First-principles data

LC-ωPBE-D3(BJ)/SMD//B3LYP-D4 with no outer waters predicts that the aqueous conversion of [Ga(CH2N5)(CH3N5)(OH)2(H2O)] (trigonal bipyramidal, singlet, ligand bound by 2 ring N, protonated at ring N) to [Ga(CH2N5)(CH3N5)(OH)2] (tetrahedral, singlet, ligand bound by 2 ring N, protonated at ring N) (balanced by liquid water; ligand, in any protonation state: 5-aminotetrazolate) (remark: not checked against measurements) has a standard Gibbs energy difference (products − reactants) at 25 °C of -15.4 kJ mol⁻¹. ωB97M-V//ωB97X-D3(BJ) predicts that gaseous Co(OOH)Cl has a 2S + 1 of the lowest-energy spin state of 4. ωB97M-V/C-PCM//B3LYP-D4 predicts that the reaction of aqueous HF with SiH(GeH3)(OH)-H (a cluster model of SiGe) that breaks the Si-H bond (associative pathway, 3 additional explicit waters, etchant concentration 1 mol/L) (remark: this method missed its lab check) has a Gibbs energy change ΔG for forming the prereaction complex from the separated reactants at 25 °C of 24.8 kJ mol⁻¹, a ΔG of the adduct intermediate with respect to the separate reactants at 25 °C of 63.9 kJ mol⁻¹, a Gibbs free energy ΔG at 25 °C of the second transition state, in which the Si–H bond breaks and hydrogen is transferred, referenced to infinitely separated reactants of 73.5 kJ mol⁻¹ and a product-complex free energy at 25 °C, referenced to the free reactants of -70.8 kJ mol⁻¹. optB88-vdW//PBE0-D3(BJ) predicts that the gas-phase reaction CH3C(CH3)NCHCH2 → CH3C(CH3)N + CH2CH (remark: not checked against measurements) has an enthalpy change for the reaction at 298 K of 358.3 kJ mol⁻¹. r²SCAN+rVV10 predicts that the reaction La-O + HCl → La-Cl + H-O of one molecule with one La-O bond in La2O3 with an amorphous structure (after reaction at a representative 2.41 Å La–O bond, attacked La with 6 O neighbours, leaving O with 4 La at 95°, 98°, 110° to the bond) (remark: a learned potential made the glass; other bonds change too; the molecule falls apart with no barrier; the attacked bond doesn't fully break) has an atoms-in-molecules (AIM) charge on the La undergoing attack of 2.08 e, a Bader effective charge of the departing O atom of -1.37 e, a Bader charge q of the Cl from the incoming molecule of -0.77 e and an atoms-in-molecules (AIM) net charge of the transferred hydrogen of 0.59 e. HISS gives the Al–vacancy complex (Al_Si–V_N) in beta-silicon nitride (on N bonded to 3 Si at 1.74 Å on average, magnetization 1 μB per cell at charge -1 and 0 μB per cell at charge -2) (remark: the pair isn't bound at some charges; such values missed their lab check) a PL FWHM (0 K, electron capture, initial charge -1) of 0.60 eV and a full width at half maximum of the emission band at 0 K for hole capture at charge -2 of 0.60 eV. LAK on r²SCAN geometries gives an O atom (bonded to 3 Ga; 3.10 Å from the defect) at an O vacancy holding one H (charge -1; as H on metal; the missing O was bonded to 3 Ga; nearest metals Ga at 1.6 Å, Ga at 1.8 Å, Ga at 2.5 Å, Ga at 3.4 Å and Ga at 3.6 Å) in amorphous In-Ga oxide (In:Ga = 1:5) (remark: such values missed their lab check; a learned potential made the glass; metals trap two of the electrons, and in HSE06 such forms are almost never as stable as charge +1) a ¹⁷O QCC (C_Q) of 5.72 MHz. DD-PBE0 on HSE06 geometries gives the Si–vacancy complex (Si_Y–V_O) in C-type yttria (charge +2, spin 1/2, on the Y site with 6 O at a mean 2.28 Å, about C1 symmetry, nucleus: Si with 4 O at 1.68 to 1.69 Å, part of the defect, 3.74 Å from the atom with the most spin) a spin density integrated over the atom's Voronoi cell of 0.010 electrons. r²SCAN+rVV10//rev-vdW-DF2 gives the elementary reaction ZrCl4(ads) + AlH2(ads) → AlH2Cl(ads) + ZrCl3(ads) on the Al-terminated (110) surface of ZrAl3 (D0_23) (remark: the same calculation in rev-vdW-DF2 missed its lab check) a reaction barrier referenced to the separately adsorbed reactants of 0.51 eV. DFT-r2SCAN gives brittle cleavage parallel to the (0001) crystallographic plane of yttrium (P6_3/mmc) (interlayer spacing 2.85 Å at the cleavage plane) (remark: not checked against measurements; a lower, probably false magnetic state was set aside) a relaxed work of separation W_sep in the 1×1 surface cell (both surfaces combined) of 2.22 J/m², a sum of the unrelaxed surface energies of the two cleavage faces (γ1 + γ2) of 2.22 J/m², a σ_max of the rigid traction–separation curve of 8.34 GPa, a displacement jump at peak traction of 1.15 Å and an ideal work of separation per severed bond (no relaxation) of 0.54 eV. r²SCAN+rVV10//rev-vdW-DF2 predicts that the reaction Cu(hfac)2(g) + 14 (CH3)2NNH2(g) → Cu(s) + 14 CH3NCH2(g) + 6 HCN(g) + 4 CO(g) + 13 H2(g) + 4 N2(g) + 12 HF(g) (hfac: hexafluoroacetylacetonate) (remark: this method missed its lab check, putting depositions too far uphill) has a reaction energy without zero-point or thermal corrections of 16.18 eV, a free energy of reaction, ΔGr, at 200 °C and a partial pressure of 1 bar for each gas of -16.35 eV, a free energy of reaction, ΔGr, at 300 °C and a partial pressure of 1 bar for each gas of -22.01 eV and a free energy of reaction, ΔGr, at 400 °C and a partial pressure of 1 bar for each gas of -27.72 eV. harmonic transition-state theory on optB88-vdW//rev-vdW-DF2 predicts that Si3H8* → SiH3SiH2SiH2* + H*, Co/Si-terminated CoSi(100), 3.2 Me-amd nm⁻² precoverage (1.56 nm² cell, Me-amd: N,N'-dimethylacetamidinate) (remark: the same calculation in rev-vdW-DF2 missed its lab check on clean surfaces' barriers; it may split as it lands; the layer has a lower arrangement that the search missed) has a log10 of the forward rate constant in s⁻¹ at 200 °C of 7.5, a log10 of the forward rate constant in s⁻¹ at 300 °C of 8.4 and a log10 of the forward rate constant in s⁻¹ at 400 °C of 9.1. r²SCAN+rVV10 predicts that one Ar atom in amorphous Ga2O3 (at one cell's bottleneck, in a ring of 5 Ga and 5 O atoms, centred 1.69 Å from the nearest atom of the undisturbed glass, closest contact Ar to O 2.38 Å, at the transition state) (remark: a learned potential made the glass; bonds of the glass change) has an argon partial charge from Bader analysis of -0.03 e, a largest single-atom displacement of the glass network of 1.14 Å, a host strain energy of 2.01 eV and a strain energy still stored in the matrix after removal of the gas species of 0.58 eV. r²SCAN+rVV10//rev-vdW-DF2 gives the reaction Ni(CH2CHCH2)(Cp)* → Ni(CH2CCH2)(Cp)* + H* on Si-terminated NiSi2(111) precovered with 5.2 CH2CHCH2 per nm² (1.15 nm² cell) (remark: the same calculation in rev-vdW-DF2 missed its lab check on clean surfaces' barriers; the surface itself rearranges; the layer rearranges into a lower form than its reference; the layer has a lower arrangement that the search missed; counts from the reactant's rearranged layer; the top may be too high, as its layer is in a higher form than the reactant's; the search may have missed a lower arrangement of the layer) an energy barrier for the surface reaction from the adsorbed initial state of 2.47 eV. rev-vdW-DF2 gives the elementary step CH3CCH2* → CH2CCH2* + H* on the Al/Cu-terminated η2-CuAl(001) surface, with cell axes ordered b < c < a a C–H distance in the transition state, breaking bond of 1.59 Å, an imaginary frequency of the transition state (magnitude, rigid slab) of 1076 cm^-1, a net adsorbate charge at the transition state from Bader analysis of -1.50 e and a ZPE correction to Ea,fwd of -0.16 eV. TASK predicts that Zn_Al defect near the interface between amorphous Al2O3 and the amorphous InGa3Zn2O8 beneath it (interface 1, depth 0.2 Å into a-InGa3Zn2O8, 5 oxygen neighbors) (remark: one site in one model; one charge is only metastable; the glass itself may hold the carrier; the same calculation in HSE06 missed its lab check) has a 0/-1 CTL referenced to the VBM of amorphous InGa3Zn2O8 of -0.26 eV.